DFT results

At the detailed balance with unit sticking on rev-vdW-DF2 level, adsorbed N<sub>2</sub> on θ-CuAl<sub>2</sub>(101) with mixed Al/Cu termination (remark: this method missed its lab check on binding energies) shows a log₁₀ of the desorption rate coefficient in s⁻¹ at 200 °C of 12.4, a log₁₀ of the desorption rate coefficient in s⁻¹ at 300 °C of 12.4 and a log₁₀ of the desorption rate coefficient in s⁻¹ at 400 °C of 12.3.